[LAK on r²SCAN geometries] amorphous In2O3 (a-In2O3), O atom (bonded to 4 In; 3.04 Å from the defect) at an O vacancy (charge +2; the missing O was bonded to 3 In; nearest metals In at 2.3 Å, In at 2.3 Å, In at 2.6 Å, In at 3.0 Å and In at 3.5 Å) (remark: such values missed their lab check; a learned potential made the glass; includes a lasting rearrangement of the glass): quadrupole coupling C_Q of ¹⁷O = 1.96 MHz
[HSE06 on r²SCAN geometries] amorphous In-Ga-Zn-O (In:Ga:Zn = 1:4:1), O atom (bonded to 3 Ga; 3.06 Å from the defect) at an O vacancy (charge 0; the missing O was bonded to 1 In and 3 Ga; nearest metals Ga at 1.5 Å, Ga at 2.0 Å, Ga at 2.4 Å, In at 2.5 Å and Ga at 3.2 Å) (remark: such values missed their lab check; a learned potential made the glass): quadrupole coupling C_Q of ¹⁷O = 6.29 MHz
[LAK on r²SCAN geometries] amorphous In-Ga-Zn oxide (In:Ga:Zn = 1:1:2), O atom (bonded to 1 Ga and 2 Zn; 2.82 Å from the defect) at interstitial H (charge -1; as H on metal; nearest metals Zn at 1.6 Å, Zn at 1.9 Å, Ga at 2.5 Å, Zn at 2.6 Å and Ga at 3.0 Å) (remark: such values missed their lab check; a learned potential made the glass; usually not the lowest form at this charge): quadrupole coupling C_Q of ¹⁷O = -2.92 MHz
[LAK on r²SCAN geometries] amorphous Ga-Zn oxide (Ga:Zn = 2:1), O atom (bonded to 3 Ga; 3.26 Å from the defect) at interstitial H (charge +1; as a hydroxyl; nearest metals Zn at 2.3 Å, Ga at 2.4 Å, Zn at 2.8 Å, Ga at 3.0 Å and Ga at 3.1 Å) (remark: such values missed their lab check; a learned potential made the glass): quadrupole coupling C_Q of ¹⁷O = 5.19 MHz
[HSE06 on r²SCAN geometries] amorphous indium-gallium oxide (1:5 In:Ga), O atom (bonded to 2 In and 1 Ga; 2.54 Å from the defect) at an O vacancy (charge +2; the missing O was bonded to 1 In and 2 Ga; nearest metals Ga at 1.7 Å, Ga at 2.3 Å, In at 2.5 Å, Ga at 3.0 Å and Ga at 3.2 Å) (remark: such values missed their lab check; a learned potential made the glass): quadrupole coupling C_Q of ¹⁷O = 4.74 MHz
[HSE06 on r²SCAN geometries] amorphous In-Ga oxide (In:Ga = 2:1), O atom (bonded to 1 In and 2 Ga; 2.98 Å from the defect) at interstitial H (charge -1; as H on metal; nearest metals In at 1.8 Å, In at 1.8 Å, Ga at 3.0 Å, Ga at 3.1 Å and In at 3.3 Å) (remark: such values missed their lab check; a learned potential made the glass; usually not the lowest form at this charge): quadrupole coupling C_Q of ¹⁷O = 5.77 MHz
[r2SCAN meta-GGA] amorphous In-Ga-Zn-O (In:Ga:Zn = 5:1:3), O atom (bonded to 1 In and 3 Zn; 3.98 Å from the defect) at interstitial H (charge -1; as a hydroxyl; nearest metals In at 2.5 Å, In at 2.5 Å, Zn at 2.5 Å, In at 2.6 Å and In at 2.7 Å) (remark: such values missed their lab check; a learned potential made the glass; it may ionize in a larger cell; metals trap two of the electrons, and in HSE06 such forms are almost never as stable as charge +1; includes a lasting rearrangement of the glass): quadrupole coupling C_Q of ¹⁷O = 2.07 MHz, field-gradient asymmetry η = 0.28
[LAK on r²SCAN geometries] amorphous InGaZnO4 (a-InGaZnO4), O atom (neighbours Ga at 1.85 Å (which has 3 O), Ga at 1.86 Å (6 O), Zn at 1.99 Å (4 O); 3.16 Å from the defect) at an O vacancy holding one H (charge -1; as H on metal; the missing O was bonded to 2 Ga and 1 Zn; nearest metals Ga at 1.5 Å, Ga at 1.5 Å, Zn at 2.0 Å, Zn at 3.8 Å and In at 3.8 Å) (remark: such values missed their lab check; a learned potential made the glass; metals trap two of the electrons, and in HSE06 such forms are almost never as stable as charge +1): quadrupole coupling C_Q of ¹⁷O = 2.90 MHz, field-gradient asymmetry η = 0.81
[LAK on r²SCAN geometries] amorphous indium-gallium oxide (1:1 In:Ga), O atom (bonded to 3 In and 1 Ga; 2.76 Å from the defect) at an O vacancy holding one H (charge -1; as H on metal; the missing O was bonded to 3 In and 1 Ga; nearest metals Ga at 1.7 Å, In at 2.0 Å, In at 2.4 Å, In at 2.7 Å and In at 2.9 Å) (remark: such values missed their lab check; a learned potential made the glass; the structure isn't a minimum in HSE06; it may ionize in a larger cell; metals trap two of the electrons, and in HSE06 such forms are almost never as stable as charge +1): quadrupole coupling C_Q of ¹⁷O = 2.79 MHz
[HSE06 on r²SCAN geometries] amorphous In-Ga-Zn-O (In:Ga:Zn = 2:1:2), O atom (bonded to 3 In and 1 Zn; 3.44 Å from the defect) at interstitial H (charge -1; as a hydroxyl; nearest metals Zn at 2.5 Å, In at 2.7 Å, In at 2.8 Å, In at 3.0 Å and Zn at 3.1 Å) (remark: such values missed their lab check; a learned potential made the glass; metals trap two of the electrons, and in HSE06 such forms are almost never as stable as charge +1; includes a lasting rearrangement of the glass): quadrupole coupling C_Q of ¹⁷O = -2.49 MHz
[LAK on r²SCAN geometries] amorphous indium-zinc oxide (5:1 In:Zn), O atom (bonded to 4 In; 2.80 Å from the defect) at interstitial H (charge +1; as a hydroxyl; nearest metals Zn at 2.4 Å, In at 2.6 Å, In at 2.7 Å, In at 2.8 Å and Zn at 2.8 Å) (remark: such values missed their lab check; a learned potential made the glass): quadrupole coupling C_Q of ¹⁷O = 3.63 MHz
[r2SCAN meta-GGA] amorphous In-Ga-Zn oxide (In:Ga:Zn = 1:2:1), O atom (bonded to 2 Ga and 1 Zn; 3.09 Å from the defect) at an O vacancy (charge +2; the missing O was bonded to 1 In and 2 Zn; nearest metals Zn at 2.0 Å, In at 2.0 Å, Zn at 2.1 Å, Ga at 3.5 Å and In at 3.7 Å) (remark: such values missed their lab check; a learned potential made the glass; includes a lasting rearrangement of the glass): quadrupole coupling C_Q of ¹⁷O = 6.23 MHz, field-gradient asymmetry η = 0.29
[LAK on r²SCAN geometries] amorphous In-Ga-Zn-O (In:Ga:Zn = 3:1:1), O atom (bonded to 1 In and 2 Ga; 2.97 Å from the defect) at interstitial H (charge -1; as H on metal; nearest metals In at 1.9 Å, In at 1.9 Å, Ga at 3.2 Å, Ga at 3.3 Å and Ga at 3.3 Å) (remark: such values missed their lab check; a learned potential made the glass; usually not the lowest form at this charge): quadrupole coupling C_Q of ¹⁷O = 4.10 MHz
[r2SCAN meta-GGA] amorphous In-Ga-Zn-O (In:Ga:Zn = 3:2:1), O atom (bonded to 3 In and 1 Zn; 2.98 Å from the defect) at an O vacancy (charge +2; the missing O was bonded to 1 In and 2 Ga; nearest metals Ga at 1.7 Å, In at 2.3 Å, Ga at 2.9 Å, Ga at 3.0 Å and In at 3.5 Å) (remark: such values missed their lab check; a learned potential made the glass; the sign means little, as η is near 1): quadrupole coupling C_Q of ¹⁷O = -1.92 MHz, field-gradient asymmetry η = 0.90
[r2SCAN meta-GGA] amorphous In-Ga-Zn-O (In:Ga:Zn = 2:3:1), O atom (bonded to 2 In and 1 Ga; 3.03 Å from the defect) at interstitial H (charge +1; as a hydroxyl; nearest metals Ga at 2.5 Å, In at 2.6 Å, In at 2.6 Å, In at 2.8 Å and Zn at 3.2 Å) (remark: such values missed their lab check; a learned potential made the glass; includes a lasting rearrangement of the glass): quadrupole coupling C_Q of ¹⁷O = 3.95 MHz, field-gradient asymmetry η = 0.12
[r²SCAN with semicore states] amorphous In-Zn oxide (In:Zn = 1:2), O atom (bonded to 4 Zn at 1.92 to 2.14 Å), defect-free, quenched sample 7 (remark: such values missed their lab check; a learned potential made the glass; the sign means little, as η is near 1): quadrupole coupling C_Q of ¹⁷O = 2.28 MHz
[LAK on r²SCAN geometries] amorphous gallium-zinc oxide (5:1 Ga:Zn), O atom (bonded to 2 Ga and 1 Zn; 3.25 Å from the defect) at interstitial H (charge -1; as a hydroxyl; nearest metals Ga at 2.3 Å, Ga at 2.4 Å, Ga at 2.4 Å, Zn at 2.7 Å and Ga at 3.1 Å) (remark: such values missed their lab check; a learned potential made the glass; metals trap two of the electrons; includes a lasting rearrangement of the glass): quadrupole coupling C_Q of ¹⁷O = 5.10 MHz
[LAK on r²SCAN geometries] amorphous In-Ga-Zn-O (In:Ga:Zn = 10:1:1), O atom (bonded to 3 In; 2.88 Å from the defect) at interstitial H (charge -1; as H on metal; nearest metals In at 1.9 Å, In at 2.1 Å, Ga at 2.3 Å, Ga at 2.6 Å and In at 2.8 Å) (remark: such values missed their lab check; a learned potential made the glass; usually not the lowest form at this charge): quadrupole coupling C_Q of ¹⁷O = 4.49 MHz
[r²SCAN with semicore states] amorphous In-Ga-Zn-O (In:Ga:Zn = 1:3:2), O atom (bonded to 1 In and 2 Ga at 1.83 to 2.09 Å), pristine, quenched model 6 (remark: such values missed their lab check; a learned potential made the glass): quadrupole coupling C_Q of ¹⁷O = 5.26 MHz
[r2SCAN meta-GGA] amorphous In-Ga oxide (In:Ga = 3:1), O atom (bonded to 4 In; 2.98 Å from the defect) at an O vacancy (charge 0; the missing O was bonded to 4 In; nearest metals In at 1.8 Å, In at 2.0 Å, In at 2.4 Å, In at 2.6 Å and In at 3.3 Å) (remark: such values missed their lab check; a learned potential made the glass; it may ionize in a larger cell): quadrupole coupling C_Q of ¹⁷O = -2.39 MHz, field-gradient asymmetry η = 0.32
[LAK on r²SCAN geometries] amorphous indium-gallium oxide (1:2 In:Ga), O atom (bonded to 1 In and 3 Ga; 2.82 Å from the defect) at an O vacancy holding two H (charge +2; as one H on metal and a hydroxyl; the missing O was bonded to 2 In and 1 Ga; nearest metals Ga at 1.9 Å, In at 2.7 Å, Ga at 3.0 Å, Ga at 3.2 Å and In at 3.4 Å) (remark: such values missed their lab check; a learned potential made the glass): quadrupole coupling C_Q of ¹⁷O = -1.97 MHz
[r2SCAN meta-GGA] amorphous In-Ga-Zn-O (In:Ga:Zn = 5:1:6), O atom (bonded to 2 In and 2 Zn; 2.76 Å from the defect) at interstitial H (charge +1; as a hydroxyl; nearest metals Zn at 2.4 Å, In at 2.5 Å, In at 2.6 Å, In at 2.7 Å and In at 3.0 Å) (remark: such values missed their lab check; a learned potential made the glass; the structure isn't a minimum in HSE06): quadrupole coupling C_Q of ¹⁷O = -1.87 MHz, field-gradient asymmetry η = 0.25
[r2SCAN meta-GGA] amorphous gallium-zinc oxide (1:1 Ga:Zn), O atom (bonded to 1 Ga and 3 Zn; 3.40 Å from the defect) at an O vacancy (charge 0; the missing O was bonded to 4 Zn; nearest metals Zn at 1.8 Å, Zn at 1.8 Å, Zn at 1.9 Å, Zn at 3.0 Å and Ga at 3.3 Å) (remark: such values missed their lab check; a learned potential made the glass; the sign means little, as η is near 1): quadrupole coupling C_Q of ¹⁷O = 2.32 MHz, field-gradient asymmetry η = 1
[r2SCAN meta-GGA] amorphous In-Ga-Zn-O (In:Ga:Zn = 1:1:4), O atom (bonded to 1 In, 1 Ga and 2 Zn; 3.11 Å from the defect) at interstitial H (charge -1; as H on metal; nearest metals Zn at 1.6 Å, Zn at 1.7 Å, In at 2.9 Å, In at 2.9 Å and Zn at 3.0 Å) (remark: such values missed their lab check; a learned potential made the glass; usually not the lowest form at this charge): quadrupole coupling C_Q of ¹⁷O = 2.16 MHz, field-gradient asymmetry η = 0.81